Computed values

r2SCAN+rVV10 gives sodium tetrahydroxyborate (NaB(OH)4) (P2_1/c) an energy above hull of 0.0 meV/atom, a cohesive energy of 4.47 eV/atom and a density of 2.02 g/cm³. When NaB(OH)4 (P-1) is measured, the density is 1.909 g/cm³ (printed as specific gravity).
r²SCAN predicts that TiCu4Te4 (I-42m) (at a temperature of 300 K) has a frequency below which heat is carried in 100 nm grains (50%) of 41 cm-1 and a frequency below which heat is carried in 100 nm grains (90%) of 75 cm-1.
r2SCAN+U predicts that vanadomalayaite (VCaSiO5) has a volume of 11.2 Å³ per atom.
r²SCAN predicts that cesium zirconate (Cs2ZrO3) (Cmcm) (at a temperature of 300 K) has a lattice thermal conductivity of 1.7 W/(m K), an isotopically pure lattice thermal conductivity of 1.7 W/(m K), a lattice thermal conductivity in 100 nm grains of 1.6 W/(m K), a lattice thermal diffusivity of 1.0 mm²/s, an isochoric heat capacity of 1.63 MJ/(m³ K) and a heat capacity weighted anharmonic linewidth percent of frequency of 4.9.